Within LDA, a rhenium-for-silicon substitution in SiO2 in P6_322 (1 in 12) (remark: doubtful: it includes the strain energy of another functional's geometry) is found to have a substitutional energy of 8.13 eV.
Within DD-RSH-CAM, Y2Se3 (yttrium selenide) in C2/m is found to have a theoretical largest gap near E_F of 2.425 eV and a theoretical gap between the highest occupied and lowest unoccupied levels of 2.425 eV.
The (010) surface of Mg4La2PtAg in Amm2 (8.8 Å film) was studied in PBEsol, where its specific surface energy equals 1.01 J/m².
Within HSE06, an oxygen-for-sulfur substitution in Rb2Pt3S4 (rubidium platinum sulfide) in Fmmm (1 in 16) is found to have a substitutional energy of 0.51 eV.
Within r²SCAN, a neutral copper-on-aluminum antisite defect (site 5 of 5) in Ag-Cu-Al compound Ag2Cu5Al5 in P3m1 (48-atom cell) is found to have a near-Fermi-level density of states (DOS, window half-width ≈ 0.4 eV) of 0.300 states/eV per atom.
Mn2SSe2 in R-3m was studied in rVV10, where its near-Fermi-level density of states (DOS, window half-width ≈ 0.2 eV) equals 0.547 states/eV per atom, its near-E_F spin polarization equals 17.42 %, its largest on-site spin moment equals 3.649 μB, its magnetocrystalline anisotropy K per atom (K > 0 for an easy axis) equals -0.039 meV atom⁻¹, its uniaxial magnetocrystalline anisotropy constant K_u (positive for easy axis) equals -0.317 MJ/m³ and its orbital moment of the most magnetic element equals 0.021 μB.
A neutral Mo vacancy in NbMoPt2Al4 in Pmm2 (32-atom cell) was studied in PBEsol, where its near-Fermi-level density of states (DOS, window half-width ≈ 0.4 eV) equals 0.580 states/eV per atom.
A (110) slab of Ca-Zr-Zn compound CaZr4Zn5 in P4/mmm (9.5 Å film) was studied in HSE06, where its near-Fermi-level density of states (DOS, window half-width ≈ 0.2 eV) equals 0.549 states/eV per atom.
A bismuth-for-tellurium substitution in SbGaS2Te in Cc (1 in 6) was studied in WC (remark: doubtful: it includes the strain energy of another functional's geometry), where its substitutional energy equals 0.74 eV.
A (100) slab of ZrCoGe (zirconium cobalt germanide) in P4/nmm (5.7 Å film) was studied in r²SCAN, where its specific surface energy equals 2.18 J/m².
the Co-Ni-Ag compound CoNiAg14 in Cmmm was studied in r²SCAN (remark: doubtful: it includes the strain energy of another functional's geometry), where its enthalpy of formation equals 0.13 eV/atom.
A scandium-for-yttrium substitution in YLuO3 (yttrium lutetium oxide) in R-3 (1 in 6) was studied in HSE06, where its theoretical largest gap near E_F equals 6.042 eV and its theoretical gap between the highest occupied and lowest unoccupied levels equals 6.042 eV.